compound	case	functional	remark	quadrupole coupling C_Q of ¹⁷O [MHz]
amorphous InGaZnO4 (cooled at 3 K/ps)	O atom (bonded to 4 In; 3.32 Å from the defect) at interstitial H (charge +1; as a hydroxyl; nearest metals Ga at 2.5 Å, Ga at 2.6 Å, In at 2.6 Å, In at 2.7 Å and In at 2.7 Å)	LAK on r2SCAN geometries	such values missed their lab check; a learned potential made the glass	1.82